With DFT-HSE06, we obtain for ordered Rb₀.₅K₀.₅Au [No. 38] (remark: doubtful) a computed minimum direct band gap of 0.349 eV.
With r2SCAN+SOC, we obtain for a Sb-for-Hg substitution (Sb_Hg) in Cu₂HgSiS₃Te [No. 8] (1/4 substitution) a computed widest band gap in the vicinity of the Fermi level of 0.208 eV and a computed occupied-unoccupied gap of 0.000 eV.
Calculations on a Ca-for-La substitution (Ca_La) (8-fold site) in monoclinic La₂SiO₅ (1/8 substitution) with DFT-PBEsol yield an energy of substitution of 3.88 eV.
With r2SCAN+rVV10, we obtain for Co₂Te₂ClBr [No. 25] an a-axis length of 3.563 Å, a b lattice parameter of 5.127 Å, a cell length c of 7.285 Å, a density of 6.095 g/cm3, a mean distance to the closest neighbouring atom of 2.410 Å and an average interlayer spacing of 7.285 Å.
Calculations on NaNiO₂ [No. 14] with DFT (LDA) yield a net spin moment of 0.25 Bohr magnetons per atom.
Calculations on an Al-for-Zn substitution (Al_Zn) (site 1 of 2) in Ca₂Zn₃ [No. 71] (16.7% Al substitution) with HISS yield a D(E) averaged from about 0.4 eV below to about 0.4 eV above EF of 0.370 states/eV per atom.
With SevenNet-0 (machine-learned potential), we obtain for a Fe-for-Sn substitution (Fe_Sn) in chalcopyrite ZnSnSb₂ (1/8 substitution) an energy of substitution of 1.60 eV.
With DFT (LDA), we obtain for the ZrCoPt₂(100) surface [No. 139] (slab thickness = 7.8 Å) an electron work function of 4.66 eV.
With mTASK, we obtain for PbO [No. 129] a computed band-gap energy of 2.80 eV. Measurements on it find a band gap of 1.96 eV (α, direct).
With TPSS, we obtain for an In-for-Mo substitution (In_Mo) in MoIr₃ [No. 194] (1/6 substitution) a D(E) averaged from about 0.4 eV below to about 0.4 eV above EF of 0.528 states/eV per atom.
With DFT-PBEsol, we obtain for the RbBiF₆(112̄0) surface [No. 148] (slab thickness = 15.7 Å) a surface energy σ of 0.07 J/m^2.
With HISS, we obtain for Tl₂BiAsTe₄ [No. 10] a computed widest band gap in the vicinity of the Fermi level of 0.500 eV and a computed occupied-unoccupied gap of 0.500 eV.
With DFT-r2SCAN, we obtain for a neutral C vacancy (site 3 of 4) in Ti5V3C4 [Cm] (36-atom cell) an avg. 1NN radial relaxation around the defect (+ outward, − inward) of 0.019 Å and a largest displacement magnitude among host-lattice atoms of 0.118 Å.
Calculations on a Cd-for-Al substitution (Cd_Al) (site 4 of 4) in Al₇N₂As₅ [No. 8] (1/14 substitution) with mBJ (remark: doubtful) yield a net magnetic moment of the simulation cell (spin only) of 0.192 Bohr magnetons and a largest on-site spin moment of 0.036 Bohr magnetons.
Calculations on the Sc₂RuZn₂(110) surface [No. 139] (slab thickness = 6.8 Å) with DFT-HSE06 yield an electron work function of 4.12 eV.
With DFT-r2SCAN, we obtain for GdSeO₃Cl [No. 62] an average volume per atom of 19.2 Å^3/atom.
With GAM, we obtain for the Ta₃WRu₂(101) surface [No. 123] (slab thickness = 6.0 Å) a D(E) averaged from about 0.2 eV below to about 0.2 eV above EF of 1.138 states/eV per atom.
Calculations on a B-for-C substitution (B_C) (site 2 of 3) in NbSi₄C₅ [No. 119] (1/25 substitution) with DFT-r2SCAN yield an a-axis length of 3.138 Å, a cell length c of 22.82 Å, a mean distance between the dopant and its 4 nearest neighbours of 1.931 Å and a change in average atomic volume of 0.982 %.
With MS0, we obtain for a Te-for-Br substitution (Te_Br) in FrMnBr₃ [No. 194] (1/18 substitution) (remark: not the ground state) a net magnetic moment of the simulation cell (spin only) of 29 Bohr magnetons and a largest on-site spin moment of 4.529 Bohr magnetons.
With vdW-DF-cx, we obtain for the LaIrRhAs₂(100) surface [No. 129] (slab thickness = 8.6 Å) a D(E) averaged from about 0.2 eV below to about 0.2 eV above EF of 0.543 states/eV per atom.
With r2SCAN+rVV10, we obtain for a Pt-for-Cu substitution (Pt_Cu) in Co₃CuAl₄ [No. 10] (1/4 substitution) an energy of substitution of -1.29 eV.
Calculations on a neutral missing Sn atom (V_Sn) (8-fold site) in AgAu₃Cu₂Sn₂ [No. 6] (32-atom simulation cell, with respect to the elemental phases) with optB88-vdW (remark: doubtful: it includes the strain energy of another functional's geometry) yield an E_f of 0.14 eV.
Calculations on Ag₂Zn₂TeO₆ [No. 12] with DFT-HSE06 yield an a-axis length of 5.364 Å, a b lattice parameter of 9.219 Å, a cell length c of 6.377 Å, a density of 6.079 g/cm3, a mean distance to the closest neighbouring atom of 1.989 Å and a β (conventional cell) of 99.01 °.
Calculations on EuIrPt [No. 74] with MACE-MPA-0 (machine-learned potential) yield a Voigt–Reuss–Hill shear modulus of 57.70 GPa, a Hill-averaged Young's modulus of 153.3 GPa, a highest phonon frequency at q = 0 for the cell used in the calculation of 178.9 cm^-1, a mixing energy relative to EuPt₂ and EuIr₂ in the Fd3̄m structure of 31.51 meV/atom, a polycrystalline Poisson's ratio ν (Hill average) of 0.328 and a polycrystalline longitudinal sound velocity of 3.805 km/s.